First-principles data

When an F atom (bonded to C of the surface) of reacted ClF3 (split into CH3Cl (with CH3 from the slab, with no bond to the surface), CH3F (with CH3 from the slab, with no bond to the surface) and 2 × F (on Si)) on SiO2(101) (α-cristobalite, OSiMe3: 2.4 nm⁻², OH: 2.4 nm⁻²) (coverage 0.61 per nm²) is calculated with HSE06 ΔSCF on r2SCAN+rVV10 geometries (remark: not checked against measurements; one of several forms of this termination; other products may be lower), the ΔBE(F 1s) relative to the site-averaged value for F bonded to Cl in gas-phase ClF3 is -1.56 eV.

We ran HSE06 on an O vacancy with added 2 H near the interface of orthorhombic Hf0.5Zr0.5O2(100) on amorphous SiO2 (0.3 Å into the orthorhombic Hf0.5Zr0.5O2 from interface 1) (remark: one site in one model; a metastable level; this method missed its lab check) and found that its defect charge transition energy (0/-1) above the valence band edge of orthorhombic Hf0.5Zr0.5O2 is 5.14 eV and its defect charge transition energy (-1/-2) above the valence band edge of orthorhombic Hf0.5Zr0.5O2 is 4.79 eV.

We ran PBEsol ΔSCF on r2SCAN+rVV10 geometries on a Hf atom (bonded to 4 I, and to 2 O of the surface) of intact adsorbed HfI4 on amorphous HfO2 with 6.7 OH per nm² (coverage 0.84 per nm²) (remark: its lab check passed, but had no case like this; one small patch, and a learned potential made the glass; less sure for a transition metal in a compound) and found that its EB(Hf 4f7/2) − EB(substrate Hf 4f7/2) is 0.79 eV.

When the gas-phase reaction MoOBr3 + NH3 → MoOBr2(NH2) + HBr is calculated with PBE0-D3(BJ), the modulus of the imaginary harmonic frequency of the transition structure is 274 cm^-1, the transition-state N-H bond length (bond being broken) is 1.835 Å, the transition-state Mo-Br bond length (bond being broken) is 2.972 Å, the interatomic distance between bromine and hydrogen in the transition state, for the bond that forms is 1.473 Å and the interatomic distance between molybdenum and nitrogen in the transition state, for the bond that forms is 1.991 Å.

When HF on the fluorinated (111) surface of bixbyite Y2O3 carrying 9.3 F atoms per nm² (coverage 0.52 per nm², intact) is calculated with HSE06-D3//r2SCAN+rVV10 (remark: not checked against measurements; one of several forms of this termination; at best metastable, as a reacted form is lower in r2SCAN+rVV10), the adsorption energy E_ads (negative = exothermic) is -0.79 eV.

We ran r2SCAN+rVV10 on a gain peak (mostly the rock of CH3 bonded to N) in the infrared difference spectrum (after less before, reacting groups only, field normal to the surface, 20 cm-1 line width) of the step N-H* + SiMe3(NMe2) → N-SiMe2(NMe2)* + CH4 on β-Si3N4(0001) (NH2: 6.0 nm⁻², NH: 6.0 nm⁻²) (1.5 nm² cell) (remark: such values missed their lab check in r2SCAN+rVV10; the product may have lower forms) and found that its vibrational frequency in the harmonic approximation is 1288 cm^-1.

We ran RPBE on r2SCAN geometries on Ru on Mo's site in amorphous MoN (mean over sites) (remark: not checked against measurements; a learned potential made the glass; sites were chosen for an easy hop of the host's atom) and found that its barrier to jump into a neighbouring Mo vacancy is 1.10 eV.

When gaseous HfCl4(PH3) (name: tetrachloro(phosphine)hafnium) is calculated with ωB97M-V without VV10//ωB97X-D3(BJ), the permanent dipole moment is 4.53 D.

When an O vacancy occupied by two H atoms in amorphous InGaZnO4 with a cooling rate of 3 K ps⁻¹ (mean over sites, Fermi level at the conduction band minimum, against ½O2 and ½H2) is calculated with r2SCAN (remark: a learned potential made the glass; not checked against measurements), the E^f (q = +2) is 2.62 eV and the E^f (q = 0) is 4.05 eV.

We ran PBE0-D3(BJ)//ωB97X-D3(BJ) on the gas-phase dissociative ionization e⁻ + GeCl2(OtBu) → GeCl2⁺ + OtBu + 2 e⁻ (remark: not checked against measurements) and found that its Eth (thermochemical, 0 K) is 11.76 eV.

When the gas-phase reaction Ru(C2H5)Cp(CO)2 + cyclo[OSiH2OSiH2] → Ru(OSiH2OSiH2CH2CH3)Cp(CO)2 (second reactant: a molecular model of a siloxane ring of two Si; surface modeled: silica) is calculated with ωB97X-D3(BJ), the ΔS‡(298 K, 1 bar) relative to separated reactants on the singlet surface is -175.7 J/(mol K) and the ZPE(TS) − ΣZPE(isolated reactants) for the singlet path is -3.5 kJ/mol.

We ran r2SCAN with HSE06 band edges on Cu(Zr) in ferroelectric orthorhombic zirconium(IV) oxide (remark: less sure for a partly filled d or f shell; the carriers may be the host's own; a charge may not be stable; the host's gap may be too narrow; this method missed its lab check) and found that its trap level Et − Ev (4+/3+) is 0.64 eV and its trap depth Ec − Et (4+/3+) is 4.86 eV.

We ran PBEsol on wurtzite AlN containing 33.3 at.% lanthanum relative to total cations ((0001) film at -3% biaxial strain, one quasi-random Al32La16N48 cell) (remark: the same calculation in r2SCAN+rVV10 missed its lab check; functionals disagree widely) and found that its electromechanical coupling coefficient k_t² is 0.8 %.

When the second transition state in the aqueous cleavage of the Si-O bond of Si(CH3)-O at a corner of the cage Si4O6, whose other corners bear H (a cluster model of a low-k organosilicate) by HF (3 further explicit waters, etchant at 1 mol/L, associative path; at this point: Si-O breaks and 2 H transfers) is calculated with ωB97M-V/SMD//B3LYP-D4, the Si-O Wiberg bond order (bond to the leaving group) is 0.39, the intrinsic atomic orbital (IAO) charge on the Si center is 1.80 e and the leaving-oxygen IAO charge is -1.01 e.

We ran B2GP-PLYP-D3(BJ)//ωB97X-D3(BJ) on Cl atom loss from gaseous Ta(SiH3)Cl4 to form Ta(SiH3)Cl3 (remark: not checked against measurements) and found that its BDE at 0 K is 3.97 eV.

We ran rev-vdW-DF2 on N/HfSi(210) (adatom, Si-terminated surface, b < c < a) and found that its shortest adsorbate-to-substrate N–Si bond distance is 1.77 Å and its shortest adsorbate-to-substrate N–Hf bond distance is 2.06 Å.

When one H2 molecule + free-standing holey graphene (six-atom ring vacancy, 6 rim atoms each decorated with a single H) is calculated with transition-state theory on RPBE-D3(0) on r2SCAN+rVV10 geometries (remark: not checked against measurements; rough, by a factor of ten or more; no tunnelling), the log10 of the permeation rate per pore in s⁻¹ from the gas at 1 bar and 25 °C is -4.0 and the log10 of the permeation rate per pore in s⁻¹ from the gas at 1 bar and 400 °C is 2.1.

When SrTiO3 perovskite (2 Er_Ti + 1 O vacancy per 4 f.u.) (lowest arrangement found, stress-free, space group Pm, pseudocubic axes a ≤ b ≤ c) is calculated with PBEsol on r2SCAN+rVV10 geometries (remark: not checked against measurements), the mean Born dynamical charge of erbium in the a direction is 4.50 e, the mean Born charge of erbium in the b direction is 4.44 e, the average dynamical effective charge of erbium in the c direction is 4.15 e, the mean Born dynamical charge of oxygen in the a direction is -2.62 e, the mean Born charge of oxygen in the b direction is -2.72 e and the average dynamical effective charge of oxygen in the c direction is -2.32 e.

We ran DD-PBE0 on HSE06 geometries on Ta(i) in diamond cubic elemental silicon (charge 0, spin 1/2, about C3v symmetry, nucleus: Si with 4 Si at 2.32 to 2.35 Å, 4.84 Å from the atom with the most spin) (remark: sensitive to the k-mesh) and found that its Voronoi spin population of the atom is 0.030 electrons.

We ran PBEsol on the band of the bend of OH bonded to three Al (the lower in wavenumber of 2 such; 7 modes per cell) on chlorinated α-Al2O3(0001), with 5.1 terminal Cl and 5.1 bridging OH per nm² (1.4 nm² cell) (remark: not checked against measurements; less sure, as it couples to atoms that were held) and found that its IR intensity per cell with the field normal to the surface is 260 km/mol.

We ran r2SCAN-D4//ωB97X-D3(BJ) on I atom loss from gaseous GeOI2 to form GeOI (remark: not checked against measurements) and found that its BDE at 0 K is 2.03 eV.

We ran HSE06 (relaxed in HSE06) on one extra H2O molecule (intact or dissociated into two OH groups) in amorphous In-Ga-Zn-O (In:Ga:Zn = 4:2:3) (at a site beside a void where it rests at charge 0 as two hydroxyls, with O bonded to Zn at 2.02 Å, In at 2.18 Å, In at 2.43 Å, and O bonded to Zn at 2.01 Å, Zn at 2.07 Å, In at 2.42 Å, Fermi level at the conduction band minimum, against water vapour) (remark: a learned potential made the glass; not checked against measurements, and a related check on crystals missed; without dispersion; one site in one model) and found that its E^f (q = 0) is -0.53 eV.

When wurtzite GaN with Mg on 8.33% of the cation sites and Hf on 8.33% of the cation sites ((0001) film at +2% biaxial strain, one quasi-random Ga40Mg4Hf4N48 cell) is calculated with r2SCAN+rVV10 (remark: this method missed its lab check), the ε∞ (E ⊥ c) is 5.64 and the optical dielectric constant along the c-axis is 5.73.

We ran ωB97M-V//ωB97X-D3(BJ) on gaseous NbO2Br (name: bromodioxoniobium) and found that its change in cation energy upon geometry optimization from the neutral structure is -0.41 eV and its energy of the relaxed anion relative to the anion at the neutral geometry is -0.18 eV.

When V(N) in wurtzite aluminium nitride (charge -2, spin 1/2, about Cs symmetry, nucleus: Al with 4 N at 1.87 to 1.91 Å, 3.35 Å from the atom with the most spin, mean of 2 alike) is calculated with DD-PBE0 on HSE06 geometries, the ²⁷Al CQ is -3.54 MHz and the Voronoi spin population of the atom is 0.005 electrons.

When the reaction Ni(Cp)* + O* → Ni(cyclo[CCHCHCHCH])* + OH* on Ni(111) is calculated with optB88-vdW//rev-vdW-DF2 (remark: this method puts whole depositions too far uphill), the ΔE_rxn (species adsorbed separately) is 0.36 eV.

We ran r2SCAN+rVV10 on (2,4-dimethylpentadienyl)(ethylcyclopentadienyl)ruthenium adsorbed on a full inhibitor layer of acetic acid (bound by AcOH → C2H3O2* + ½ H2; 7.6 per nm²), less one molecule per cell, on Ru (0001), bare (1.57 nm² cell) (remark: not checked against measurements) and found that its molecular E_ads, negative for exothermic adsorption is -0.58 eV.

When a suspended (010)-oriented film, 0.9 nm in thickness, of platinum monosilicide (PtSi) [#62] (5 atomic layers) is calculated with r2SCAN (remark: not checked against measurements), the per-atom excess energy E_exc vs. bulk (0 K) is 0.326 eV per atom and the surface excess energy based on nominal area at 0 K is 1.56 J/m2.

We ran rev-vdW-DF2//r2SCAN+rVV10 on HCl adsorbed on OH/H2O-terminated GaN(0001), 3 OH and 1 H2O per 4 top Ga atoms (coverage 0.95 per nm², reacted: split into Cl (unbound) and H (on O), 1 Cl-H bond opened) (remark: not checked against measurements; the slab has an unscreened polarization field; the surface is metastable, as it has a lower form; other products may be lower) and found that its reactive chemisorption energy, gas-phase reference (negative = exothermic) is -0.89 eV.

When the gas-phase dissociative ionization e⁻ + S(OH)(OEt) → S(OEt)⁺ + OH + 2 e⁻ is calculated with CCSD(T)//ωB97X-D3(BJ) (remark: not checked against measurements), the Eth (thermochemical, 0 K) is 11.80 eV.

When the reaction cyclo[CCCH2CHCCCHCH2]* → CCHCH2CCCH2CHC* on Rh(211) is calculated with harmonic transition-state theory on optB88-vdW//rev-vdW-DF2 (remark: the same calculation in rev-vdW-DF2 missed its lab check on barriers), the log10 kf(200 °C) in s⁻¹ is 3.6, the log10 kf(300 °C) in s⁻¹ is 5.4, the log10 kf(400 °C) in s⁻¹ is 6.6 and the base-10 logarithm of the reverse reaction rate constant in s⁻¹ at 300 °C is 1.8.

When thermal ALD of WSi2 on Si-terminated tetragonal WSi2(112) using WF6 and then SiH2I2 (doses: 10 Pa for 2 s then 100 Pa for 10 s, with 5 s purges) is calculated with a mean-field microkinetic model on RPBE//rev-vdW-DF2 (worse than guessing on published processes) (remark: this model missed its lab check; some by-products' volatility is assumed; saturation is unsure, as dense layers rebuild the surface; no growth of WSi2; that may be false, as this functional puts deposition too far uphill), the net growth per cycle of silicon at a deposition temperature of 400 °C is 0.00 atoms/nm² and the net growth per cycle of tungsten at a deposition temperature of 400 °C is 0.0054 atoms/nm².